Task: estimate the r2SCAN result for Fe4IrGa (space group P4/mmm).
Answer: width of hyperbolic range 0.00 eV and mean interband ε2 from 800 to 2500 nm 35

Q: What does r2SCAN give for ZrPtGa5 (space group P4/mmm, tetragonal)?
A: The width of hyperbolic range is 0.00 eV and the mean interband ε2 from 800 to 2500 nm is 34.

Task: estimate the r2SCAN result for ScMg3Pd3 (space group R3m).
Answer: width of hyperbolic range 0.00 eV and mean interband ε2 from 800 to 2500 nm 50

Task: estimate the r2SCAN result for Ti3Al5 (space group Cmmm, orthorhombic).
Answer: width of hyperbolic range 0.00 eV and mean interband ε2 from 800 to 2500 nm 40

Task: estimate the r2SCAN result for La3Mg3Pd2Au (space group P-62m, hexagonal).
Answer: width of hyperbolic range 0.00 eV and mean interband ε2 from 800 to 2500 nm 39

Task: estimate the r2SCAN result for LaMg2Zn4 (space group I4/mmm, tetragonal).
Answer: width of hyperbolic range 0.00 eV and mean interband ε2 from 800 to 2500 nm 52

Q: What does r2SCAN give for MgCuGa (space group Pnma, orthorhombic)?
A: The width of hyperbolic range is 0.00 eV and the mean interband ε2 from 800 to 2500 nm is 54.

Q: What does r2SCAN give for ScAuGa2 (space group P4/mmm)?
A: The width of hyperbolic range is 0.00 eV and the mean interband ε2 from 800 to 2500 nm is 31.

Task: estimate the r2SCAN result for Ba3Au2Zn4 (space group C2/m).
Answer: width of hyperbolic range 0.00 eV and mean interband ε2 from 800 to 2500 nm 32

Task: estimate the r2SCAN result for Sc2CrCo3 (space group P63/mmc, hexagonal).
Answer: width of hyperbolic range 0.00 eV and mean interband ε2 from 800 to 2500 nm 45

Q: What does r2SCAN give for Sr3AuGa3Ge2 (space group P-62m, hexagonal)?
A: The width of hyperbolic range is 0.00 eV and the mean interband ε2 from 800 to 2500 nm is 27.

Q: What does r2SCAN give for Pd2Pt5Al (space group I4/mmm, tetragonal)?
A: The width of hyperbolic range is 0.00 eV and the mean interband ε2 from 800 to 2500 nm is 67.

Q: What does r2SCAN give for PrPt5 (space group P6/mmm, hexagonal)?
A: The width of hyperbolic range is 0.00 eV and the mean interband ε2 from 800 to 2500 nm is 42.

Q: What does r2SCAN give for PrCuSn (space group P63/mmc, hexagonal)?
A: The width of hyperbolic range is 0.06 eV and the mean interband ε2 from 800 to 2500 nm is 28.

Q: What does r2SCAN give for BaAg8Al4 (space group I4/mmm)?
A: The width of hyperbolic range is 0.00 eV and the mean interband ε2 from 800 to 2500 nm is 36.

Task: estimate the r2SCAN result for FeCo2Ir (space group P4/mmm, tetragonal).
Answer: width of hyperbolic range 0.00 eV and mean interband ε2 from 800 to 2500 nm 38